DFT results

We ran r2SCAN+rVV10 on a Li interstitial defect (Li(i)) in rhombohedral Bi2Se3 (space group R-3m) and found that its QTAIM charge of the Li atom with the defect in the +1 charge state is 0.89 e.

We ran r2SCAN on a Li atom occupying an Al lattice site (LiAl) in MgAl2O4 spinel and found that its QTAIM charge of the Li atom with the defect in the -2 charge state is 0.89 e.